{"compound": "Ca-Hg-Cd-Pb compound Ca4HgCdPb2", "space_group": "R-3m", "method": "r2SCAN meta-GGA", "states at the Fermi level [per eV per atom]": 0.12}
{"compound": "calcium nickel germanide CaNiGe3", "space_group": "I4mm", "method": "r2SCAN meta-GGA", "states at the Fermi level [per eV per atom]": 0.31}